r2SCAN meta-GGA run on Al2WO6 (110) [#136] finished: surface energy = 1.00 J/m2
r2SCAN meta-GGA run on Mo3(OH)I5 (110) [#15] finished: surface energy = 0.48 J/m2
r2SCAN meta-GGA run on LaNiGe2 (131) [#63], no spin finished: surface energy = 1.09 J/m2
r2SCAN meta-GGA run on Ba2GaNbO6 (11-23) [#194] finished: surface energy = 1.16 J/m2
r2SCAN meta-GGA run on Pb2TeO6 (0001) [#149] finished: surface energy = 0.37 J/m2
r2SCAN meta-GGA run on In20Sn3N24 [P31m], (11-20) surface finished: surface energy = 1.41 J/m2
r2SCAN meta-GGA run on MnFe (010) [#51] finished: surface energy = 1.89 J/m2
r2SCAN meta-GGA run on ordered Ga0.5Al1.5O3 (112) [#33] finished: surface energy = 1.74 J/m2
r2SCAN+rVV10 run on InAsS4 [I-4], (101) surface (remark: may be polar) finished: surface energy = 0.46 J/m2
r2SCAN meta-GGA run on Zr4C2O (101) [#12] finished: surface energy = 1.91 J/m2
r2SCAN meta-GGA run on TaWB2 (021) [#26] finished: surface energy = 3.12 J/m2
r2SCAN meta-GGA run on Rb2VSe3 [C2/m], (20-1) surface finished: surface energy = 0.19 J/m2
r2SCAN meta-GGA run on NaHf3N4 (0001) [#186] finished: surface energy = 0.92 J/m2
r2SCAN+rVV10 run on RbCa2Cl5 (111) [#12] finished: surface energy = 0.23 J/m2
r2SCAN meta-GGA run on Ca6TiO8 (111) [#225] finished: surface energy = 1.62 J/m2
r2SCAN meta-GGA run on Bi13O20 (02-21) [#146] (remark: may be polar) finished: surface energy = 0.49 J/m2